DFT results

At the RPBE//r2SCAN+rVV10 level, HCl-treated MoO₃(010) (alpha phase, bare before treatment, 10.8 molecules adsorbed per nm²) (1.29 nm² surface cell) (remark: a rebuilt layer, which a real surface needn't reach; the slab may be too thin) shows a change in the vacuum level from the unmodified surface, with potentials aligned deep in the slab of -0.52 eV.
At the HSE06//r2SCAN+rVV10 level, initially pristine α-Al₂O₃(1-102) after substitution of 2 Br for each of 0.8 O atoms per nm² (1.22 nm² surface cell) shows a change in the vacuum level from the unmodified surface, with potentials aligned deep in the slab of 0.92 eV.
At the r2SCAN+rVV10 level, restructured clean m-ZrO₂(001) after substituting 2 Cl for each of 5.6 O atoms per nm² (1.07 nm² surface cell) (remark: a rebuilt layer, which a real surface needn't reach) shows a change in the vacuum level from the unmodified surface, with potentials aligned deep in the slab of 0.84 eV.
At the HSE06//r2SCAN+rVV10 level, initially clean rutile TiO₂(110) with 5.2 O atoms per nm² each replaced by 2 Br atoms (1.15 nm² surface cell) (remark: a rebuilt layer, which a real surface needn't reach; sensitive to the slab's thickness) shows a change in the vacuum level from the unmodified surface, with potentials aligned deep in the slab of 0.96 eV.
At the rev-vdW-DF2//r2SCAN+rVV10 level, initially bare diamond(100), with symmetric dimers (2×1), after adsorbing 4.0 HF per nm² (1.01 nm² surface cell) (remark: r2SCAN+rVV10 missed its lab check on level shifts; r2SCAN+rVV10's magnetism here may be an artefact) shows a change in the vacuum level from the unmodified surface, with potentials aligned deep in the slab of -0.28 eV.
At the HSE06//r2SCAN+rVV10 level, H-terminated 4H-SiC(0001) (one H per top Si) with 9.2 H per nm² replaced by Cl (0.98 nm² surface cell) (remark: a rebuilt layer, which a real surface needn't reach; on the hexagonally stacked one of this polytype's two terraces; r2SCAN+rVV10 missed its lab check on level shifts) shows a change in the vacuum level from the unmodified surface, with potentials aligned deep in the slab of 0.70 eV.
At the rev-vdW-DF2//r2SCAN+rVV10 level, initially unpassivated GaN(10-10) with hydrogen adsorbed to an areal density of 6.1 atoms/nm² (0.99 nm² surface cell) shows a change in the vacuum level from the unmodified surface, with potentials aligned deep in the slab of -0.14 eV.
At the RPBE//r2SCAN+rVV10 level, the H-terminated Ge(110) surface, one H atop each top Ge atom, after Br substitution of 0.7 H nm⁻² (1.36 nm² surface cell) (remark: r2SCAN+rVV10 missed its lab check on level shifts) shows a change in the vacuum level from the unmodified surface, with potentials aligned deep in the slab of 0.23 eV.